Simulation summary

| Compound | Space group | Case | Functional | Remark | Result |
|---|---|---|---|---|---|
| Ti2Pd3Te8Se2 | P3m1 | - | HSE06+D3(BJ) | - | electronic density of states near the Fermi level (within about 0.4 eV) 0.452 states/eV per atom |
| cubic Pd$_{13}$Te$_{3}$ | Fd-3m | Pb atom occupying a Pd lattice site (Pb$_{\mathrm{Pd}}$) (next to 10 Pd and 4 Te), 1 in every 26 substituted | r2SCAN+SOC | - | electronic density of states near the Fermi level (within about 0.4 eV) 0.579 states/eV per atom |
| monoclinic Ag$_{9}$Ga$_{2}$Sn$_{16}$ | Cm | two widely spaced dopants | HSE06 | - | electronic density of states near the Fermi level (within about 0.4 eV) 0.347 states/eV per atom |
| rhombohedral LaYBi$_{2}$ | R-3m | - | LDA | - | electronic density of states near the Fermi level (within about 0.4 eV) 0.195 states/eV per atom |
| orthorhombic Hf$_{3}$GaN | Cmcm | neutral N self-interstitial (N$_{\mathrm{i}}$), supercell of 30 atoms | MGGAC | - | electronic density of states near the Fermi level (within about 0.4 eV) 0.413 states/eV per atom |
| monoclinic ZrTi$_{3}$Se$_{8}$ | P2/m | - | rev-vdW-DF2 | - | electronic density of states near the Fermi level (within about 0.4 eV) 0.342 states/eV per atom |
| Nb2CSb | R-3m | Sn substituting for Sb, 1 in 13 | HSEsol | - | electronic density of states near the Fermi level (within about 0.4 eV) 0.505 states/eV per atom |
| tetragonal V$_{3}$Al | P4/mmm | Fe atom occupying a vanadium lattice site (Fe$_{\mathrm{V}}$) (9-fold site), 1 in every 24 substituted | PBEsol | - | electronic density of states near the Fermi level (within about 0.4 eV) 0.936 states/eV per atom; near-E$_{F}$ spin polarization 0.54 %; total spin moment m$_{s}$ of the cell 0.497 μ_B; maximum local spin moment 0.386 μ_B |
| tetragonal TaMo$_{3}$ | P4/nmm | Ti atom occupying a Ta lattice site (Ti$_{\mathrm{Ta}}$), 1 in every 8 substituted | r2SCAN | - | electronic density of states near the Fermi level (within about 0.4 eV) 0.441 states/eV per atom |
| CaCuO2 | P4/mmm | - | BEEF-vdW | - | electronic density of states near the Fermi level (within about 0.4 eV) 0.181 states/eV per atom |
| La3P2 | R-3m | neutral La vacancy (3-fold site), 35-atom cell | PBEsol | - | electronic density of states near the Fermi level (within about 0.4 eV) 0.855 states/eV per atom |
| rhombohedral Ba$_{3}$Ru$_{2}$O$_{8}$ | R-3m | - | r2SCAN | doubtful: the average over energy may be far from the value at the Fermi level itself, and can even change the other way | electronic density of states near the Fermi level (within about 0.4 eV) 0.411 states/eV per atom |
| D022 NbAl$_{3}$ | - | In atom occupying a Nb lattice site (In$_{\mathrm{Nb}}$), x_In = 11.1% | HSE06 | - | electronic density of states near the Fermi level (within about 0.4 eV) 0.199 states/eV per atom |
| rhombohedral In$_{4}$Sb$_{3}$AsSn$_{4}$S$_{4}$ | R3m | - | PBEsol | - | electronic density of states near the Fermi level (within about 0.4 eV) 0.110 states/eV per atom; E$_{mix}$ (ref. InSbSnS and InAsSnS, both R3m) 1.737 meV per atom |
| tetragonal Ca$_{2}$PdZn$_{4}$Si$_{3}$ | P-4m2 | In atom occupying a Zn lattice site (In$_{\mathrm{Zn}}$) (site 1 of 3), 1 in every 12 substituted | PBEsol | doubtful: it relaxed to a cell whose proportions differ from the given one's by over 8% | electronic density of states near the Fermi level (within about 0.4 eV) 0.304 states/eV per atom |
| tetragonal Sr$_{2}$Pd$_{4}$Zn$_{3}$In | P-4m2 | - | OFR2 | - | electronic density of states near the Fermi level (within about 0.4 eV) 0.384 states/eV per atom |
| rhombohedral PtNi$_{2}$Sn$_{4}$ | R-3m | neutral missing Sn atom (V$_{\mathrm{Sn}}$) (10-fold site), supercell of 28 atoms | PBEsol | - | electronic density of states near the Fermi level (within about 0.4 eV) 0.401 states/eV per atom |
| rhombohedral Hf$_{3}$Zr$_{2}$C$_{4}$N | R-3m | - | rev-vdW-DF2 | - | electronic density of states near the Fermi level (within about 0.4 eV) 0.166 states/eV per atom |
| Mg4La5Al | P4/mmm | neutral Al-on-Mg antisite (14-fold site), 40-atom cell | PBEsol | - | electronic density of states near the Fermi level (within about 0.4 eV) 0.942 states/eV per atom |
| trigonal Zr$_{3}$TiC$_{2}$Sn$_{2}$ | P3m1 | - | HSE06 | - | electronic density of states near the Fermi level (within about 0.4 eV) 0.329 states/eV per atom |
| fct CoPt | - | Bi atom occupying a Pt lattice site (Bi$_{\mathrm{Pt}}$), 1 in every 16 substituted | optPBE-vdW | - | electronic density of states near the Fermi level (within about 0.4 eV) 1.244 states/eV per atom; near-E$_{F}$ spin polarization -63.64 %; total spin moment m$_{s}$ of the cell 34.88 μ_B; maximum local spin moment 1.893 μ_B |
| trigonal Ta$_{2}$CrS$_{6}$ | P-31m | - | SCAN+rVV10 | - | electronic density of states near the Fermi level (within about 0.4 eV) 0.312 states/eV per atom; near-E$_{F}$ spin polarization -54.47 %; maximum local spin moment 2.642 μ_B; E$_{mix}$ (ref. TaS$_{2}$ and CrS$_{2}$, both P-3m1) -169.0 meV per atom |
| orthorhombic Ca$_{4}$Co$_{3}$NiO$_{4}$ | Fmmm | - | r2SCAN | - | electronic density of states near the Fermi level (within about 0.4 eV) 0.376 states/eV per atom; near-E$_{F}$ spin polarization -88.35 %; maximum local spin moment 1.304 μ_B |
| tetragonal ScRh$_{2}$CoC | P4/mmm | - | HSE06 | - | electronic density of states near the Fermi level (within about 0.4 eV) 0.163 states/eV per atom |
| double perovskite Ba$_{2}$CaReO$_{6}$ | I4/m | Tc atom occupying a Re lattice site (Tc$_{\mathrm{Re}}$), 1 in every 4 substituted | rMS-RPBEl | - | electronic density of states near the Fermi level (within about 0.4 eV) 0.467 states/eV per atom |
| Sr2Au | I4/mcm | Zn substituting for Au, 1 in 8 | r2SCAN+SOC | - | electronic density of states near the Fermi level (within about 0.4 eV) 0.763 states/eV per atom |
| YScAgCu | P4mm | - | SG4 | - | electronic density of states near the Fermi level (within about 0.4 eV) 0.853 states/eV per atom |
| rhombohedral Y$_{2}$PTe | R-3m | - | r2SCAN+SOC | - | electronic density of states near the Fermi level (within about 0.4 eV) 0.347 states/eV per atom |
| orthorhombic Au$_{4}$Cu$_{2}$ZrPbTe$_{8}$ | Amm2 | - | HSE06 | doubtful: the cells may differ in a second way, such as a distortion that only some of them made, so their differences needn't come from the stated change | electronic density of states near the Fermi level (within about 0.4 eV) 0.441 states/eV per atom; E$_{mix}$ (ref. Au$_{2}$CuPbTe$_{4}$ and Au$_{2}$CuZrTe$_{4}$, both I-42m) 1.983 meV per atom |
| YHf2Zr3N6 | P-1 | neutral Zr-on-Hf antisite, 36-atom cell | r2SCAN | - | electronic density of states near the Fermi level (within about 0.4 eV) 0.294 states/eV per atom |
| hexagonal YPd$_{3}$AuB | P6/mmm | Lu atom occupying an Y lattice site (Lu$_{\mathrm{Y}}$) (18-fold site), 1 in every 6 substituted | r2SCAN+SOC | - | electronic density of states near the Fermi level (within about 0.4 eV) 0.365 states/eV per atom |
| monoclinic AgAu$_{3}$Cu$_{2}$Sn$_{2}$ | Pm | neutral Au-on-Cu antisite defect (Au$_{\mathrm{Cu}}$) (next to 2 Ag, 3 Au, 2 Cu and 3 Sn), supercell of 32 atoms | HSE06 | - | electronic density of states near the Fermi level (within about 0.4 eV) 0.278 states/eV per atom |